Crystal  System  Theory  Remark  net per-cycle Ir growth at 100 °C [atoms/nm²]
Ir(EtCp)(COD)/H2O thermal ALD process for Ir on Ir(211)  doses: 10 Pa for 2 s then 100 Pa for 10 s, with 5 s purges, cod: 1,5-cyclooctadiene  a mean-field microkinetic model on RPBE//rev-vdW-DF2 (worse than guessing on published processes)  this model missed its lab check; every site acts as a step edge in the model; the precursor already loosens a ligand as it lands; the model has no sink for the precursor's carbon, so any that stays limits growth; no growth of Ir, with solid C favoured; that may be false, as this functional puts deposition too far uphill  0.0077